First-principles data

According to r2SCAN+rVV10, monoclinic TaS3 (P2_1/m, #11) (at 300 K) has a median phonon group velocity (heat-carrying modes, κ_max direction) of 2.0 km/s and a median phonon scattering time for heat-carrying modes in the direction of best heat conduction of 14 ps.